When MgMnCu2N (P4/mmm, no. 123) is calculated with DFT-PBEsol (remark: not the ground state), the formation energy is 0.03 eV per atom.
We ran PBEsol+D3(BJ) on LaZnIn (P63mc, no. 186) (remark: doubtful: it includes the strain energy of another functional's geometry) and found that its formation energy is -0.45 eV per atom.
When Ag2ZrSSe2 (Cmc21, no. 36) is calculated with rSCAN (remark: doubtful: it includes the strain energy of another functional's geometry), the formation energy is -0.79 eV per atom.
We ran WC on GeTe2 (I4/mcm, no. 140) (remark: doubtful: it includes the strain energy of another functional's geometry) and found that its formation energy is 0.07 eV per atom.